Crystal	Symmetry	Functional	Result
Hg$_3$H$_2$As$_2$O$_8$	C2/c, monoclinic	r²SCAN+rVV10	distance between the nearest hydrogen and oxygen atoms 1.03 Å; distance between the nearest arsenic and oxygen atoms 1.67 Å; distance between the nearest mercury and oxygen atoms 2.08 Å
Mg$_2$Sc$_2$Y	Cmcm, orthorhombic	r2SCAN meta-GGA	distance between the nearest scandium and magnesium atoms 3.11 Å; distance between the nearest yttrium and magnesium atoms 3.22 Å
Ag$_4$Mg$_2$Ba$_3$	C2/m, monoclinic	r2SCAN meta-GGA	distance between the nearest magnesium and silver atoms 2.87 Å; distance between the nearest barium and silver atoms 3.36 Å
NbLuB$_4$	P6/mmm, hexagonal	r2SCAN meta-GGA	shortest B–B distance 1.81 Å; distance between the nearest niobium and boron atoms 2.46 Å; distance between the nearest lutetium and boron atoms 2.59 Å
ZnCuRu$_2$	P4mm, tetragonal	r2SCAN meta-GGA	distance between the nearest copper and zinc atoms 2.51 Å; shortest Ru–Ru distance 2.55 Å
Ga$_{14}$InMg	Amm2, orthorhombic	r2SCAN meta-GGA	shortest Ga–Ga distance 2.66 Å; distance between the nearest magnesium and gallium atoms 2.86 Å; distance between the nearest indium and gallium atoms 2.90 Å
Ta4CrMn3	P4/mmm	r2SCAN meta-GGA	distance between the nearest tantalum and manganese atoms 2.64 Å; distance between the nearest tantalum and chromium atoms 2.67 Å
AuPtPd	C2/m, monoclinic	r2SCAN meta-GGA	shortest Pt–Pt distance 2.75 Å; shortest Pd–Pd distance 2.77 Å; shortest Au–Au distance 2.79 Å
Cs2Pd2NpSe4	C2/m	r²SCAN+rVV10	distance between the nearest palladium and selenium atoms 2.48 Å; distance between the nearest neptunium and selenium atoms 2.84 Å; distance between the nearest cesium and selenium atoms 3.58 Å
AlCu$_4$Y$_2$Ge$_3$	P$\bar{4}$m2, tetragonal	r2SCAN meta-GGA	distance between the nearest copper and germanium atoms 2.36 Å; distance between the nearest copper and aluminum atoms 2.46 Å; distance between the nearest yttrium and germanium atoms 3.04 Å
InZnLa$_2$Se$_5$	Cmc2$_1$, orthorhombic	r²SCAN+rVV10	distance between the nearest zinc and selenium atoms 2.42 Å; distance between the nearest indium and selenium atoms 2.78 Å; distance between the nearest lanthanum and selenium atoms 3.08 Å
SrV2O4	Pmmn	r²SCAN+U	distance between the nearest vanadium and oxygen atoms 1.98 Å; distance between the nearest strontium and oxygen atoms 2.43 Å